Computed values

- magnesium silver gallium selenide (Mg2AgGaSe4) in I-42m, tetragonal, (100)-oriented surface, 14.9 Å film: r²SCAN+rVV10 surface energy 0.88 J/m2
- Pd8AgZn2 intermetallic in C2/m, monoclinic, (100)-oriented surface, 13.1 Å film: optPBE-vdW (remark: doubtful: it includes the strain energy of another functional's geometry) surface energy 1.54 J/m2
- thallium copper fluoride (TlCuF3) in I4/mcm, tetragonal, (100)-oriented surface, 11.9 Å film: DFT-PBEsol surface energy 0.28 J/m2
- platinum palladium telluride (PtPdTe4) in C2/m, monoclinic, (110)-oriented surface, 7.9 Å film: r²SCAN+D3(BJ) (remark: doubtful: it includes the strain energy of another functional's geometry) surface energy 0.86 J/m2
- BaNiGa2 intermetallic in Cmcm, orthorhombic, (001)-oriented surface, 10.6 Å film: DFT-PBEsol surface energy 0.97 J/m2
- AcSCl in F-43m, cubic, (110)-oriented surface, 12.3 Å film: DFT-PBEsol surface energy 0.51 J/m2
- CoPt8 intermetallic in I4/mmm, tetragonal, (110)-oriented surface, 5.8 Å film: DFT-HSE06 (remark: doubtful: it includes the strain energy of another functional's geometry) surface energy 1.98 J/m2
- iron cobalt boride (FeCo2B) in Pnma, orthorhombic, (010)-oriented surface, 9.8 Å film: DFT-r2SCAN surface energy 2.93 J/m2
- Ba2SrS3 in P-3m1, (10-10) surface, 11.4 Å film: DFT-PBEsol surface energy 0.97 J/m2
- HfTiC2 in Pmmn, (100) surface, 9.5 Å film: DFT-PBEsol surface energy 3.83 J/m2
- PtAu4 intermetallic in I4/m, tetragonal, (101)-oriented surface, 10.3 Å film: PET-MAD-S 1.6 (machine-learned potential) surface energy 1.30 J/m2
- Co4NiCu2 intermetallic in R3m, rhombohedral, (11-20)-oriented surface, 3.7 Å film: EAM (force field) surface energy 2.12 J/m2
- TaCo3 intermetallic in P6_3/mmc, hexagonal, (0001)-oriented surface, 10.3 Å film: DFT-r2SCAN surface energy 2.28 J/m2
- La6In2Al intermetallic in P-62m, hexagonal, (10-10)-oriented surface, 21.9 Å film: DFT (LDA) (remark: doubtful: it includes the strain energy of another functional's geometry) surface energy 0.95 J/m2
- MgTi2Nb intermetallic in P4/mmm, tetragonal, (110)-oriented surface, 11.7 Å film: DFT-r2SCAN surface energy 1.79 J/m2
- yttrium niobium nitride (Y4NbN5) in I4, tetragonal, (110)-oriented surface, 10.6 Å film: DFT-r2SCAN surface energy 1.83 J/m2